r²SCAN gives the (001) surface of Ba2CaWO6 (I4/m) (ending in half a plane of Ba over O) a half the trace of the surface stress tensor (tensile positive) of -0.5 N/m. r²SCAN gives the (10-10) surface plane of nickel niobium sulfide NiNb4S8 (P63/mmc, hexagonal) (top layer 2 Nb, then 4 S) a half the trace of the surface stress tensor (tensile positive) of 0.8 N/m. r²SCAN gives the (001) surface of ScPdZn (Cmcm) (ending in half a plane of Zn over ScPd) a half the trace of the surface stress tensor (tensile positive) of 1.1 N/m. r²SCAN predicts that the (10-14) surface of TmFe2O4 (R-3m) (ending in O over FeO) has a half the trace of the surface stress tensor (tensile positive) of 0.0 N/m. r²SCAN gives the (001) surface plane of CaCrP2O8 (C2/m, monoclinic) (top layer half a layer of Ca, then O) a half the trace of the surface stress tensor (tensile positive) of -0.6 N/m. r2SCAN+rVV10 predicts that the (010) surface plane of HgGeSe (Pmn21, orthorhombic) (top layer Hg, then Ge) has a half the trace of the surface stress tensor (tensile positive) of 0.2 N/m. r²SCAN gives the (100) surface plane of intermetallic YbPdGa (Pnma, orthorhombic) (top layer Yb, then Ga) a half the trace of the surface stress tensor (tensile positive) of 1.0 N/m. r²SCAN predicts that the (10-10) surface plane of chromium titanium aluminum carbide (TiCr2AlC2) (P63/mmc, hexagonal) (top layer 0.5 Al (out of TiAl), then Cr (out of CrC), C (out of CrC), TiAl0.5 (out of TiAl) and CrC) has a half the trace of the surface stress tensor (tensile positive) of 1.8 N/m.